| crystal | case | method | remark | IP_vert [eV] | first adiabatic ionization energy [eV] | vertical electron affinity EA_v [eV] | EA (adiabatic) [eV] | vertical photodetachment energy of the anion [eV] |
|---|---|---|---|---|---|---|---|---|
| gaseous HfFCl2 | name: dichlorofluorohafnium | ωB97M-V//ωB97X-D3(BJ) | not checked against measurements | 8.14 | 7.86 | 1.29 | 1.34 | 1.47 |
| gaseous ClF5 | name: chlorine pentafluoride | CCSD(T)//ωB97X-D3(BJ) | not checked against measurements | 13.41 | 12.71 | 1.15 | 3.94 | 6.15 |